formula, symmetry, system, functional, result
cubic SnHg3S4, P-43m, -, DFT (r2SCAN), unit-cell edge length a 6.060 Å; volumetric mass density 6.333 g/cc; average nearest-neighbour interatomic distance 2.606 Å; average bond length from Hg to its 4 closest atoms 2.587 Å
ZrTiNi2Ge2, P-4m2, -, MS-PBEl, mixing energy relative to TiNiGe and ZrNiGe in the F-43m structure 19.12 meV/atom
hexagonal CaAuAs, P-6m2, -, DFT (r2SCAN), density of states within about 0.2 eV of the Fermi energy 0.233 states/eV per atom; average electron speed at the Fermi level 4.476 10⁵ m/s
tetragonal FeNi5(101), P4/mmm, 11.9 Å thick film, SOGGA, net magnetization 0.99 μB per atom